amorphous SiO2 with 4.1 OH per nm², reaction [C5H9O2]* + Mo(CO)6 → [C5H9O2]Mo(CO)5* + CO at a full inhibitor layer of pivalic acid (bound by tBuCOOH + OH* → C5H9O2* + H2O; 2.8 per nm²), less one molecule per cell,, 1.45 nm² cell, gas at 10 Pa | transition-state theory on ωB97M-V//r²SCAN+rVV10 (remark: not checked against measurements; an unconfirmed saddle; one patch of a glass that a learned potential made; the slab has a lower form; with estimated vibrations) | Arrhenius activation energy of the reaction from the adsorbed state at 250 °C: 1.29 eV | log10(k/s⁻¹) from the adsorbed state at 250 °C: 0.3 | common logarithm of the rate coefficient for the reverse process (per second) at 250 °C: 7.9 | log10 of the reactive sticking probability at 250 °C: -10.3